Computed values

r2SCAN predicts that the Σ9 (771)/(-5-57)[1-10] asymmetric tilt grain boundary in diamond-cubic Ge (remark: not checked against measurements; a lower structure may exist) has an excess energy of the grain boundary per unit area of 0.439 J/m² and an interfacial excess volume per unit area of 0.10 Å.
r2SCAN + SOC predicts that Ru7B3 [P6_3mc, no. 186] (geometry optimized at the r²SCAN level) has a resistivity–mean free path product for transport along a, constant-λ approximation of 17.5 ×10⁻¹⁶ Ω m², a (ρ₀λ)_c, constant mean free path of 12.5 ×10⁻¹⁶ Ω m² and a ρλ product (constant mean free path, from the direction-averaged conductivity) of 15.4 ×10⁻¹⁶ Ω m².
optB88-vdW//rev-vdW-DF2 gives cyclo[C(CH3)(O)CHCHCHCH](ads) on Rh(211) (remark: the same calculation in rev-vdW-DF2 missed its lab check) an E_form (ref. CH4(g), H2O(g), H2(g)) of 4.88 eV.
LAK on r2SCAN geometries predicts that an O atom (bonded to 4 In at 2.18 to 2.27 Å) in non-crystalline In–Ga–Zn oxide with [In]:[Ga]:[Zn] = 2:2:1 (pristine structure from quench run 8) (remark: such values missed their lab check; a learned potential made the glass) has an oxygen-17 quadrupolar coupling C_Q of -0.97 MHz.
PBEsol predicts that randomly placed Ti vacancies in TiSi2 [Cmcm, no. 63] (Ti-site fraction 18%, overall site fraction 6.1/100) has a typical Ti–Ti nearest-neighbor distance of 3.20 Å, a typical distance d(Ti–Si) to the closest Si atom of 2.54 Å and a typical Si–Si nearest-neighbor distance of 2.42 Å.
HSE06 ΔSCF on r2SCAN+rVV10 geometries predicts that a Cl atom (bonded to Hf) of intact adsorbed HfCl4 on clean α-Al2O3(0001) (at a coverage of 0.73/nm²) (remark: not checked against measurements; at best metastable, as a reacted form is lower) has a Cl 2p3/2 core-level shift with respect to Hf-bound Cl in gaseous HfCl4 of -2.84 eV.
r2SCAN+rVV10 predicts that the reaction Si-H + H2S → Si-SH + H2 of one molecule with one Si-H bond in amorphous Si36N22C28H54 (SiCN:H, [H] = 39 at.%) (at one 1.5 Å bond picked for a low product, with the attacked Si bonded to 1 H, 1 N and 2 C, and the leaving H to 1 Si) (remark: barely checked against measurements; the glass is a bond-switching model; probably about 0.2 eV too low, to judge by coupled cluster on molecules) has a transition state energy ETS (referenced to the free gas and pristine glass) of 1.72 eV and a barrier to reaction from the molecule's energetically most favourable state beside the bond of 2.16 eV.
RPBE//r2SCAN+rVV10 predicts that the reaction phenol → OPh* + H* (by O-H scission) on bare Ru(0001) (1.01 nm² cell) (remark: not checked against measurements) has a ΔEr for forming the adsorbed products from the non-interacting reactants, with the surface annealed of -1.17 eV.
optB88-vdW//rev-vdW-DF2 gives adsorbed AlBr(CH3CH(CH2)CH3)2 on the aluminum-terminated (110) surface of Al3Ti (remark: the same calculation in rev-vdW-DF2 missed its lab check on binding energies; some starts fell apart, so it may be short-lived) a Gibbs free energy change on adsorption (harmonic) at 200 °C and 10 Pa of 0.05 eV, a Gibbs free energy change on adsorption (harmonic) at 300 °C and 10 Pa of 0.36 eV and a Gibbs free energy change on adsorption (harmonic) at 400 °C and 10 Pa of 0.66 eV.
r2SCAN+rVV10 gives the reaction SiPh(OMe)3 → SiPh(OMe)2* + OMe* (SiPh(OMe)3 = trimethoxy(phenyl)silane) on amorphous HfO2 surface bearing 6.7 OH groups per nm² (cell footprint 1.19 nm²) (remark: one patch of a glass that a learned potential made; other bonds change too) a dTS(Si–O) of the bond formed in the reaction of 1.64 Å, a dTS(O–Hf) of the bond formed in the reaction of 2.07 Å, a Si–O separation at the saddle point for the bond that breaks of 2.27 Å and a minimum possible magnitude of the transition state's imaginary frequency of 80 1/cm.
PBE0-D3(BJ)//ωB97X-D3(BJ) predicts that the gas-phase dissociative electron attachment e⁻ + Se(OMe) → Se⁻ + OCH3 (remark: not checked against measurements) has a thermochemical threshold at 0 K of 0.32 eV.
transition-state theory on HSE06-D3(BJ)//r2SCAN+rVV10 with a CCSD(T) cluster correction gives the reaction NH3(g) → NH2* + H* (dissociative adsorption) at the two atoms of one dimer (bare Si and bare Si) on Si(001)-(2×1) with all other surface sites capped by H (cell cross-section 2.36 nm² parallel to the surface) (remark: r2SCAN+rVV10 missed its lab check on barriers) a lg(k/s⁻¹), adsorbed state → TS, at 1000 °C of 9.6.
rev-vdW-DF2 predicts that the reaction SiH3I* → SiH3* + I* on Si-terminated IrSi(011) (axes b < a < c) (remark: not checked against measurements) has a reaction energy for separately adsorbed reactants and products of -1.62 eV.
r2SCAN+rVV10 predicts that rock salt AlN with Zn on 12.5% of the cation sites and Mo on 4.17% of the cation sites (stress-free, one quasi-random Al40Zn6Mo2N48 cell) has an effective coordination number of nitrogen of 5.8 and an average bond length of N of 2.036 Å.
TASK predicts that a Se vacancy with added H near the interface of amorphous HfO2 on monolayer WSe2 (within 1L WSe2, 1.6 Å away from interface no. 1) (remark: one site in one model; the passivant doesn't stay bonded at the defect; its depth differs with its charge; the same calculation in HSE06 missed its lab check) has an ε(+1/0) − E_VBM (monolayer WSe2) of 0.19 eV.
r2SCAN-D4//ωB97X-D3(BJ) predicts that gaseous RuMeCl3⁺ (doublet, cation of: trichloro(methyl)ruthenium) has a quartet–doublet electronic energy gap (EQ − ED) of 0.02 eV.
r2SCAN+rVV10 predicts that monoclinic (P21/c) ZrO2 with Y on 6.25% of the cation sites and Nb on 6.25% of the cation sites (clamped to the polar phase's (001) plane at -2% biaxial strain, in its own lowest orientation, one quasi-random Zr28Y2Nb2O64 cell) (remark: not checked against measurements) has an energy above the polar Pca2_1 film of -19.9 meV per formula unit.
PBE0-D3(BJ) predicts that the gas-phase reaction Al(CH3CH(CH3)O)(CH3)2 → Al(CH3CH(CH3)O)(CH3) + CH3 (remark: not checked against measurements) has a reaction enthalpy at 298 K of 331.9 kJ mol⁻¹ and a ΔS_rxn (298 K, 1 bar) of 150 J/(mol K).
r2SCAN-D4//ωB97X-D3(BJ) gives dissociative ionization of gas-phase FeI2(CO)3 by electron impact to give FeI(CO)3⁺ + I + 2e⁻ (remark: not checked against measurements; a ground state's spin is unsure) a thermochemical threshold at 0 K of 9.89 eV.
ωB97M-V//PBE0-D3(BJ) predicts that the gas-phase reaction W((CH3)3CN)2(N(CH3)2)2 → WH((CH3)3CN)2(N(CH3)2) + CH3NCH2 (remark: this method missed its lab check on main-group barriers) has a single-step activation enthalpy at 298 K of 209.3 kJ mol⁻¹.
PBE0-D3(BJ)//ωB97X-D3(BJ) gives the gas-phase dissociation SiH(OMe)2 → SiH(OMe) + OCH3 (remark: not checked against measurements) a bond dissociation energy at 0 K of 3.30 eV.
ωB97M-V/SMD//B3LYP-D4 predicts that the aqueous cleavage of the Si-O bond of Si(OH)2-O in the ring Si(OH)2O(Si(OH)2O) (a cluster model of strained SiO2) by HF (3 additional explicit water molecules, 1 M etchant, associative mechanism) (remark: this method missed its lab check) has an electronic energy change on forming the reactant complex from the isolated reactants of -46.8 kJ mol⁻¹, an electronic energy of the first transition structure (Si–F formation accompanied by H transfer) measured from the reactants at infinite separation of -35.6 kJ mol⁻¹, a ΔE_elec of the intermediate (adduct) vs. separated reactants of -89.6 kJ mol⁻¹, an electronic energy of TS2 (Si-O bond cleavage and H transfer) relative to the separated reactants of -85.5 kJ mol⁻¹ and an electronic energy of the post-reaction complex with respect to the separated reactants of -160.3 kJ mol⁻¹.
r2SCAN gives a tin–oxygen defect pair (Sn_C–O_C) in cubic diamond (C) (charge state 0) (remark: such values missed their lab check) a C 1s binding-energy shift from the defect-free crystal in the initial-state approximation (average of 2 atoms 1.9 Å from the defect center) of 1.94 eV, an initial-state C 1s core-level binding energy shift relative to the pristine crystal for an atom 2.0 Å from the defect center of -2.05 eV, an initial-state C 1s core-level binding energy shift relative to the pristine crystal for an atom 2.2 Å from the defect center of -1.42 eV, an initial-state C 1s core-level binding energy shift relative to the pristine crystal, averaged over 2 atoms at 2.5 Å from the defect center (lower value of 2 inequivalent site types at that distance) of 0.15 eV, a carbon 1s initial-state chemical shift in binding energy, referenced to the perfect lattice and averaged over the 2 atoms in the higher-valued of 2 distinct sets lying 2.5 Å from the centre of the defect of 0.65 eV and a C 1s binding-energy shift from the defect-free crystal in the initial-state approximation (average of 2 atoms 2.6 Å from the defect center) of -1.46 eV.
CCSD(T)//ωB97X-D3(BJ) gives the electron-induced dipolar dissociation of gaseous MoH(CO) into H⁻ and Mo(CO)⁺ (remark: not checked against measurements) a thermochemical threshold at 0 K of 8.42 eV.
scalar-relativistic PBE0 predicts that a neutral Kr atom interacting with a neutral Pb atom in vacuum (energy: CM frame, scattering: classical, potential: repulsive part, state: lowest found) (remark: not checked against measurements) has a σMT(E = 100 eV) of 5.63 Å², a σMT(E = 300 eV) of 3.52 Å², a σMT(E = 1000 eV) of 1.99 Å² and a σMT(E = 3000 eV) of 1.08 Å².
ωB97M-V//ωB97X-D3(BJ) gives the gas-phase DEA channel GaCl3(PH3) + e⁻ → GaCl2(PH3)⁻ (as loosely bound fragments) + Cl (remark: not checked against measurements) a thermochemical threshold at 0 K of 1.50 eV.
ωB97M-V//r2SCAN+rVV10 predicts that the reaction O-H* + HfCp2Cl2 → O-Hf(C5H5)2Cl* + HCl (HfCp2Cl2 = dichlorobis(cyclopentadienyl)hafnium) at a full inhibitor layer of (dimethylamino)trimethylsilane (bound by SiMe3(NMe2) + H* → SiC3H9* + C2H7N; 2.8 per nm²), less one molecule per cell, on amorphous SiO2 surface bearing 4.1 OH groups per nm² (cell footprint 1.45 nm²) (remark: not checked against measurements; one patch of a glass that a learned potential made; the slab has a lower form) has an apparent activation energy relative to the separated reactants of 0.57 eV, a barrier height measured from the adsorbed state of 1.56 eV, a change in transition-state energy on inhibition, inhibited minus uninhibited, most favourable site on each surface of 1.01 eV, a reaction energy with the products still adsorbed, referenced to the separated reactants of 0.44 eV and a ΔE_rxn (separated reactants → separated products) of 0.82 eV.
CCSD(T)//ωB97X-D3(BJ) predicts that the loss of F⁻ from SiFI2 on gas-phase electron attachment to leave neutral SiI2 (remark: not checked against measurements) has a thermochemical threshold at 0 K of 1.34 eV.
PBEsol gives randomly placed Nb atoms on Al sites in Al3Nb [I4/mmm] (D022 structure, 3.1 per 100 lattice sites, or 4% of the Al sites) a D_calc of 4.76 g/cm3 and a ΔV/V0 vs. the defect-free crystal with equal site count (uncertainty ≥ 0.5 percentage points) of 1.2 %.
CCSD(T)//ωB97X-D3(BJ) predicts that the gas-phase dissociation Si(iPr)Cl3 → Si(iPr)Cl2 + Cl (remark: not checked against measurements) has a bond dissociation energy at 0 K of 4.81 eV.
optB88-vdW//rev-vdW-DF2 predicts that an adlayer of MoCp on Mo(110) (1.75 nm² of surface per periodic cell) (remark: not checked against measurements; lies above a mixture of thinner and denser layers in rev-vdW-DF2) has a mean energy of formation per adsorbate from Mo(s), CH4(g) and H2(g) at 1.1 per nm² of 4.43 eV and a mean energy of formation per adsorbate from Mo(s), CH4(g) and H2(g) at 2.3 per nm² of 4.46 eV.
r2SCAN+rVV10 gives the reaction Cl(g) + H* → HCl(g) (abstraction by a radical) at a surface Si atom at a step's edge on hydrogen-passivated silicon (001) 2×1 surface having SB steps without rebonded edge atoms (cell cross-section 4.73 nm² parallel to the surface) (remark: other bonds change too) a zero-point vibrational contribution to the energy of the activated complex, relative to the separated reactants of -0.06 eV and a zero-point energy correction to the reaction energy from the separated reactants to the separated products of -0.03 eV.